formula & system & functional & remark & +2/+1 CTL referenced to the 4H-SiC VBM [eV] & thermodynamic charge-transition level ε(+2/+1) below the conduction-band minimum of 4H-SiC [eV] & +2/+1 trap level above the valence band edge of amorphous SiO2 [eV] & (+2/+1) charge transition level below the CBM of amorphous SiO2 [eV] \\
\hline
an O vacancy near the interface of SiO2 on the polar faces of 4H-SiC & 5.3 Å into the amorphous SiO2 from interface 2, the C face, (000-1), of 4H-SiC against SiO2, at a site bonded to 2 Si & HSE & one site in one model; a metastable level; this method missed its lab check & 1.11 & 2.02 & 3.27 & 4.21 \\